Calculated properties

Within GGA-PBEsol, Cu-site Co (Co_{Cu}) in Na₅CuO₂S (P4/mmm, No. 123) (substitution level 1/4) is found to have a net spin moment of the cell of 2 μB and a largest spin moment on one atom of 1.757 μB.
A neutral Mn-site vacancy (V_{Mn}) in Mn₂SnF₆ (P3̄1m, No. 162) (simulation box of 27 atoms) was studied in GGA-PBEsol, where its net spin moment of the cell equals 25 μB and its largest spin moment on one atom equals 4.233 μB.
Within r²SCAN, Ti-site Ta (Ta_{Ti}) (site 2 of 2) in AgCrTiS₄ (P2, No. 3) (substitution level 1/4) is found to have a net spin moment of the cell of 11 μB and a largest spin moment on one atom of 2.803 μB.
Cl-site S (S_{Cl}) in LiAgCl₂ (P4̄m2, No. 115) (substitution level 1/16) was studied in r²SCAN, where its net spin moment of the cell equals 1 μB and its largest spin moment on one atom equals 0.405 μB.
Sn substituting for In in Ag2BiInS4 (Pmn21) (1 in 4) was studied in BEEF-vdW (remark: doubtful: the moment doesn't fit the electron count, so bands are partly filled on this k-mesh), where its net spin moment of the cell equals 0.750 μB and its largest spin moment on one atom equals 0.112 μB.
V substituting for Zr in a sheet of Hf3Zr2Se10 (1 in 4) was studied in GGA-PBEsol (remark: doubtful: the moment doesn't fit the electron count, so bands are partly filled on this k-mesh), where its net spin moment of the cell equals 1.669 μB and its largest spin moment on one atom equals 1.400 μB.
Neutral interstitial H (Hᵢ) in Pb₂Bi₂S₃Po₂ (P3̄m1, No. 164) (simulation box of 36 atoms) was studied in vdW-DF-C09 (remark: doubtful: the moment doesn't fit the electron count, so bands are partly filled on this k-mesh), where its net spin moment of the cell equals 0.794 μB and its largest spin moment on one atom equals 0.419 μB.
Within GGA-PBEsol, K-site Cs (Cs_{K}) in KFeFCl₂ (P4/mmm, No. 123) (substitution level 1/6) is found to have a net spin moment of the cell of 0.000 μB and a largest spin moment on one atom of 3.275 μB.
Within GGA-PBEsol, a neutral Fr-site vacancy (V_{Fr}) in Fr₂PtH₄ (I4/mmm, No. 139) (simulation box of 28 atoms) is found to have a net spin moment of the cell of 0.996 μB and a largest spin moment on one atom of 0.082 μB.
Within GGA-PBEsol, a neutral Cs-site vacancy (V_{Cs}) in ordered Cs₀.₅Li₀.₅I (Immm, No. 71) (simulation box of 32 atoms) (remark: doubtful) is found to have a net spin moment of the cell of 0.086 μB and a largest spin moment on one atom of 0.010 μB.
Within r²SCAN, Tl-site Hg (Hg_{Tl}) (site 1 of 2) in ordered Cs₀.₅Rb₀.₅TlI₂ (P2/m, No. 10) (substitution level 1/8) is found to have a net spin moment of the cell of 1 μB and a largest spin moment on one atom of 0.448 μB.
Within GGA-PBEsol, Cu₇IrAl₈O₁₆ (C2/m, No. 12) (pair in the close arrangement) is found to have a net spin moment of the cell of 2 μB and a largest spin moment on one atom of 0.568 μB.
A neutral In-on-Hf antisite (In_{Hf}) in HfMn₄In (F4̄3m, No. 216) (simulation box of 24 atoms) was studied in GGA-PBEsol (remark: doubtful), where its net spin moment of the cell equals 12.79 μB.
Within HSE06, Sc-site Hf (Hf_{Sc}) in MgSc₂Co (P4/mmm, No. 123) (substitution level 1/16) is found to have a net spin moment of the cell of 9.16 μB and a largest spin moment on one atom of 1.722 μB.
Within GGA-PBEsol, Li-site Ni (Ni_{Li}) in rhombohedral lithium metaniobate (R3c, No. 161) (substitution level 1/8) is found to have a net spin moment of the cell of 1 μB and a largest spin moment on one atom of 1.120 μB.
Zn substituting for Nb in fergusonite YNbO4 (C2/c) (1 in 4) was studied in r²SCAN, where its net spin moment of the cell equals 3 μB and its largest spin moment on one atom equals 0.803 μB.